Calculated properties

When AlCo3Fe2 [P4/mmm] is calculated with GGA-PBE, the lattice parameter a is 2.853 Å, the unit cell dimension c is 8.528 Å, the density is 7.546 g/cm³, the mean NN distance is 2.453 Å and the shortest interatomic distance is 2.437 Å.

When Fe2GaN3 [Imm2] is calculated with GGA-PBE, the lattice parameter a is 3.101 Å, the lattice parameter b is 9.441 Å, the unit cell dimension c is 4.213 Å, the density is 6.015 g/cm³, the mean NN distance is 1.857 Å and the shortest interatomic distance is 1.830 Å.